Simulation summary

| Compound | Case | Theory | Remark | Result |
|---|---|---|---|---|
| cerium-doped ZrO₂ in the polar Pca2_1 phase, Ce on 6.25% of cation sites | ε = +1% (biaxial), (001) film, Zr₃₀Ce₂O₆₄ SQS supercell, uniform P reversal, spacer and polar layers trading places | PBEsol | the same calculation in r2SCAN+rVV10 missed its lab check; real films switch at far lower fields | theoretical intrinsic coercivity from the steepest slope of the polarization-reversal path, forward 8.4 MV/cm; ideal coercive field from the steepest point of the switching energy profile, backward 8.3 MV/cm |
| underdense amorphous InGaZnO₄ of density 4.75 g/cm³ | O atom (bonded to 2 In and 1 Ga; 3.00 Å from the defect) at interstitial H (charge -1; as H on metal; nearest metals Zn at 1.6 Å, In at 2.5 Å, Zn at 2.7 Å, Zn at 3.0 Å and In at 3.1 Å) | LAK on r²SCAN geometries | such values missed their lab check; a learned potential made the glass; usually not the lowest form at this charge; includes a lasting rearrangement of the glass | ¹⁷O NMR quadrupolar coupling parameter C_Q 5.02 MHz |
| cubic BAs | N incorporated on the As sublattice (N_As) | r²SCAN with HSE06 band edges | - | ZPL energy for hole capture by the -1 charge state 1.64 eV |
| clean Si-Co-Si trilayer-terminated CoSi₂(111) | Cl atom (bonded to In) of intact adsorbed InCl3, 0.91 nm⁻² coverage | r²SCAN+rVV10 | at best metastable, as a reacted form is lower | bond distance R(Cl–In) 2.31 Å; height above the topmost non-hydrogen atom of the adsorbate-free surface 4.1 Å |